At the HSE06 with spin-orbit coupling level, BiBaK (#189) shows an E_g,dir − E_g (HSE06+SOC) of 0.00 eV and a HSE06 energy gap without minus with spin-orbit interaction of 0.23 eV.
According to r²SCAN, CaGe(BO3)2 (P-31c) has a formation energy of -2.59 eV per atom.